First-principles data

* Sn2Te3 (space group P-3m1, no. 164): rVV10 density of states within about 0.2 eV of the Fermi energy 0.465 states/eV per atom
* KNaCu2TeSe (space group C2/m, no. 12): WC (remark: doubtful: it includes the strain energy of another functional's geometry) ΔH_mix relative to KNaCu2Te2 (P-3m1) and KNaCu2Se2 (P-3m1) 8.412 meV/atom
* barium gallate (space group I4_1/a, no. 88): HSE06 hybrid DFT calculated lowest direct band-gap energy E_dir 3.268 eV, hole eff. mass (directional harmonic avg.) 1.009 mₑ, Voigt–Reuss–Hill shear modulus 25.08 GPa, Young's modulus (Voigt–Reuss–Hill average) 69.85 GPa, elastic constant C11 144.5 GPa, elastic constant C12 52.42 GPa
* La6MoO12 (space group R-3, no. 148), -0.75% (10-10) biaxial strain: r2SCAN meta-GGA (remark: without LO-TO splitting) top zone-centre optical mode 729 1/cm
* TiReSeTe3 (space group P3m1, no. 156): r2SCAN+rVV10+SOC density of states within about 0.2 eV of the Fermi energy 0.493 states/eV per atom, largest orbital moment magnitude on any atom 0.092 μ_B
* YSc3InN5 (space group Imm2, no. 44): r2SCAN meta-GGA volume 12.3 Å³/atom
* BeZnPbSiAs4 (space group I-4, no. 82): MACE-MPA-0 (machine-learned potential) elastic constant C44 29.19 GPa, ν (Hill average) 0.334, longitudinal wave velocity of the polycrystalline aggregate 4.177 km s⁻¹, transverse sound velocity v_t of the polycrystalline aggregate 2.088 km s⁻¹, θ_D from the mean sound velocity 244.9 K
* ZrP2O6F2 (space group P-3m1, no. 164): AK13 (remark: doubtful) hole eff. mass (directional harmonic avg.) 2.838 mₑ